DFT results

Crystal & Symmetry & System & Functional & Remark & Result \\
\hline
HfNbCN & P3m1 & neutral V$_{\mathrm{C}}$ defect (next to 6 Nb), 32-atom cell, from the pure elements & DFT-r2SCAN & - & defect formation energy 1.13 eV \\
ilmenite-type ZnTiO3 & R-3 & Rh substituting for Ti, 1 in 8 & DFT-r2SCAN & doubtful: two programs disagree under PBEsol & substitution energy 8.06 eV \\